First-principles data

Calculations on an isolated sheet of hafnium zirconium sulfide (HfZr2S6) (#148) (thickness of 2 layers) with LDA yield a calculated smallest valence-to-conduction band gap at the same k-point of 1.466 eV.
With r2SCAN+rVV10, we obtain for a Ni_Al center (site 1 of 3) in Ca2Pt3CuAl4 intermetallic (#21) (1 out of 12) a DOS within ~0.4 eV of E_F of 0.469 states/eV per atom.